DFT results

SrPbTiSnO6 (R3m), +1.5% uniaxial strain along [0001]; DFT (PBE); total energy per atom referenced to zero strain: 1.579 meV/atom; stress along the uniaxial loading direction (positive for tension): 2.794 GPa